First-principles data

Within PBEsol0, Cs2 I9 Rb1 Sn3 (space group P-3m1) (remark: doubtful: it includes the strain energy of another functional's geometry) is found to have an alloy formation enthalpy from the Pm-3m parent compounds CsSnI₃ and RbSnI₃ of -0.058 meV per atom.